compound	system	method	remark	result
interstitial H near the interface of amorphous HfO2 on amorphous SiO2	0.7 Å into the amorphous SiO2 from interface 2, bonded to 1 O at charge +1, bonded to 1 Hf at charge -1, Fermi level at the VBM of amorphous HfO2, against H2 molecules	HISS	one site in one model; the H stays a proton, with its electrons on the stack's own atoms; not checked against measurements	defect formation energy E_f for q = 0 2.17 eV
Mo(NH)Cl adsorbate on the mixed molybdenum/nitrogen termination of beta-Mo2N(001)	-	rev-vdW-DF2	this method missed its lab check	E_form using solid Mo and HCl, NH3 and H2 gases as references -1.75 eV